First-principles data

DFT-LDA gives HfSSe on HfSe2 with the Se plane at the interface (Se-Hf-S upward), AbC BcA stacking (stacking listed bottom to top, anions in uppercase, layers strained to a common in-plane lattice constant) (remark: not checked against measurements; rough, as the gap is nearly or fully closed) a relative energy with respect to AbC AbC stacking of 45.19 meV per unit cell, a vertical separation between the closest atomic planes of neighboring layers of 3.085 Å, an electrostatic potential step Δφ across the slab (vacuum above minus below) of 56.9 mV, an in-plane rigid-layer mode frequency of 7.8 cm^-1 and an interlayer breathing mode frequency in the rigid-layer approximation of 27.9 cm^-1.
r2SCAN+rVV10 gives a HfSSe monolayer (S-Hf-Se from the bottom) on ZrS2, the upper layer displaced by 1/6 of the long diagonal of the cell relative to AbC CaB stacking (sites lettered from the bottom, anions upper-case, strained to a shared lattice, AbC AbC at 1/3) (remark: not checked against measurements) a relative energy with respect to AbC AbC stacking of 47.11 meV per unit cell, a vertical separation between the closest atomic planes of neighboring layers of 3.345 Å and an electrostatic potential step Δφ across the slab (vacuum above minus below) of -19.2 mV.
rev-vdW-DF2 gives a bilayer of HfSSe (S-Hf-Se from the bottom) midway between AbC AbC and AbC BcA stacking (sites labeled bottom to top, uppercase for anions and lowercase for cations) (remark: not checked against measurements; sensitive to the choice of valence shells) a relative energy with respect to AbC AbC stacking of 27.55 meV per unit cell and a vertical separation between the closest atomic planes of neighboring layers of 3.154 Å.
DFT-LDA gives SnSSe on ZrS2 with the S plane at the interface (S-Sn-Se upward), AbC BcA stacking (stacking listed bottom to top, anions in uppercase, layers strained to a common in-plane lattice constant) (remark: not checked against measurements) a relative energy with respect to AbC AbC stacking of 28.38 meV per unit cell, a vertical separation between the closest atomic planes of neighboring layers of 2.893 Å, an electrostatic potential step Δφ across the slab (vacuum above minus below) of 201.9 mV, an in-plane rigid-layer mode frequency of 13.1 cm^-1 and an interlayer breathing mode frequency in the rigid-layer approximation of 35.0 cm^-1.
DFT-LDA gives SnSSe/SnSe2 heterobilayer (top/bottom) in AbC/CaB stacking, upper layer S-Sn-Se bottom to top (stacking listed bottom to top, anions in uppercase, layers strained to a common in-plane lattice constant) (remark: not checked against measurements) a relative energy with respect to AbC AbC stacking of 102.20 meV per unit cell, a vertical separation between the closest atomic planes of neighboring layers of 3.633 Å and an electrostatic potential step Δφ across the slab (vacuum above minus below) of 296.0 mV.
r2SCAN+rVV10 gives a parallel bilayer of MgCl2 midway between AbC AbC and AbC BcA stacking (sites labeled bottom to top, uppercase for anions and lowercase for cations) (remark: not checked against measurements) a relative energy with respect to AbC AbC stacking of 9.54 meV per unit cell and a vertical separation between the closest atomic planes of neighboring layers of 3.215 Å.